clean Cu(111), Cl atom (in Cl5Si2; bonded to Si; Cl-Si 2.12 Å; one of 3 alike) of reacted Si2Cl6 (split into Cl5Si2 (on Cu) and Cl (on Cu)), coverage 1.14 per nm² by r²SCAN on r²SCAN+rVV10 geometries (remark: other products may be lower) -> Bader charge of Cl (ground state) -0.73 e, Bader charge of Cl (with the core hole, counting its charge) -0.07 e, adsorbate's gain of Bader electrons with the core hole (which overstates the charge transfer) 0.64, range of the initial-state Cl 2p3/2 shifts over the like atoms (highest less lowest) 0.20 eV
a-HfO2 with OH coverage of 6.7 nm⁻², Cl atom (in ClMoO2; bonded to Mo; accepting an H bond from O) of the adsorbed product of the step O-H* + MoO2Cl2 → O-MoO2Cl* + HCl, coverage 0.84 per nm² by r²SCAN on r²SCAN+rVV10 geometries (remark: one small patch, and a learned potential made the glass; the product may have lower forms) -> Bader charge of Cl (ground state) -0.63 e, Bader charge of Cl (with the core hole, counting its charge) 0.06 e, adsorbate's gain of Bader electrons with the core hole (which overstates the charge transfer) 0.22
clean monoclinic ZrO2(-111) surface, Cl atom (in Cl2Hf; bonded to Hf, and to Zr of the surface) of the adsorbed product of the step HfCl3* → HfCl2* + Cl* (earlier: HfCl4 dissociates at its bond to Cl), coverage 0.75 per nm² by r²SCAN on r²SCAN+rVV10 geometries (remark: the product may have lower forms) -> Bader charge of Cl (ground state) -0.70 e, Bader charge of Cl (with the core hole, counting its charge) 0.03 e, adsorbate's gain of Bader electrons with the core hole (which overstates the charge transfer) 0.23
bare Ir(111), Cl atom (bonded to 3 Ir of the surface; one of 2 alike) of the adsorbed product of the step SiH2Cl* → SiH2* + Cl* (earlier: SiH2Cl2 dissociates at its bond to Cl), coverage 0.98 per nm² by r²SCAN on r²SCAN+rVV10 geometries (remark: one H had left the Si atom beforehand, which the equation doesn't show; the product may have lower forms) -> Bader charge of Cl (ground state) -0.38 e, Bader charge of Cl (with the core hole, counting its charge) 0.00 e, adsorbate's gain of Bader electrons with the core hole (which overstates the charge transfer) 0.66
a-Al2O3 with OH coverage of 7.2 nm⁻², Cl atom (bonded to Nb; one of 5 alike) of intact adsorbed NbCl5, coverage 0.90 per nm² by r²SCAN on r²SCAN+rVV10 geometries (remark: one small patch, and a learned potential made the glass; the surface is metastable, as it has a lower form) -> Bader charge of Cl (ground state) -0.51 e, Bader charge of Cl (with the core hole, counting its charge) 0.09 e, adsorbate's gain of Bader electrons with the core hole (which overstates the charge transfer) 0.14, range of the initial-state Cl 2p3/2 shifts over the like atoms (highest less lowest) 0.39 eV
bare RuAl(110), Cl atom (bonded to W) of intact adsorbed WCl5, coverage 1.00 per nm² by r²SCAN on r²SCAN+rVV10 geometries (remark: at best metastable, as a reacted form is lower; a charge-transfer final state, so the main line may lie higher; may include a change of magnetic state) -> Bader charge of Cl (with the core hole, counting its charge) 0.03 e, adsorbate's gain of Bader electrons with the core hole (which overstates the charge transfer) 0.94
Cl-terminated Si(100)-(2×1) (one Cl per dimer atom), surface Cl atom (bonded to Sn of the adsorbate; 0.3 Å below the adsorbate-free surface's top heavy atom) beside reacted Sn(NMe2)4 (split into C4H12Cl2N2Sn (with Cl2 from the slab, with no bond to the surface) and 2 × C2H6N (on Si)), coverage 0.85 per nm² by r²SCAN on r²SCAN+rVV10 geometries (remark: other products may be lower) -> Bader charge of Cl (ground state) -0.58 e, Bader charge of Cl (with the core hole, counting its charge) 0.02 e
bare amorphous InGaZnO4 substrate, Cl atom (bonded to In, and to In of the surface) of intact adsorbed InCl3, coverage 0.86 per nm² by r²SCAN on r²SCAN+rVV10 geometries (remark: one small patch, and a learned potential made the glass) -> Bader charge of Cl (ground state) -0.59 e, Bader charge of Cl (with the core hole, counting its charge) 0.07 e, adsorbate's gain of Bader electrons with the core hole (which overstates the charge transfer) 0.25
clean Ru(0001), Cl atom (bonded to Ti, and to Ru of the surface; one of 2 alike) of intact adsorbed TiCl4, coverage 0.99 per nm² by r²SCAN on r²SCAN+rVV10 geometries -> Bader charge of Cl (ground state) -0.59 e, Bader charge of Cl (with the core hole, counting its charge) -0.03 e, adsorbate's gain of Bader electrons with the core hole (which overstates the charge transfer) 0.61
H-terminated Si0.5Ge0.5(100)-(2×1) (one H per dimer atom), Cl atom (in Cl2HMoO; bonded to Mo; one of 2 alike) of reacted MoO2Cl2 (split into Cl2HMoO (with H from the slab, on Ge) and O (on Si)), coverage 0.82 per nm² by r²SCAN on r²SCAN+rVV10 geometries (remark: one random arrangement of the alloy; other products may be lower) -> Bader charge of Cl (ground state) -0.49 e, range of the initial-state Cl 2p3/2 shifts over the like atoms (highest less lowest) 0.05 eV
clean β-Si3N4(0001) surface, Cl atom (bonded to Zr) of intact adsorbed ZrCl4, coverage 0.67 per nm² by r²SCAN on r²SCAN+rVV10 geometries (remark: the surface is metastable, as it has a lower form) -> Bader charge of Cl (ground state) -0.60 e, Bader charge of Cl (with the core hole, counting its charge) 0.07 e, adsorbate's gain of Bader electrons with the core hole (which overstates the charge transfer) 0.35
clean NiSi(010) surface (indexed in Pnma with b as the shortest axis), Cl atom (bonded to B, and to Si of the surface) of intact adsorbed BCl3, coverage 0.89 per nm² by r²SCAN on r²SCAN+rVV10 geometries (remark: the thin slab distorts; the surface is metastable, as it has a lower form; at best metastable, as a reacted form is lower) -> Bader charge of Cl (ground state) -0.69 e, Bader charge of Cl (with the core hole, counting its charge) -0.08 e, adsorbate's gain of Bader electrons with the core hole (which overstates the charge transfer) 0.49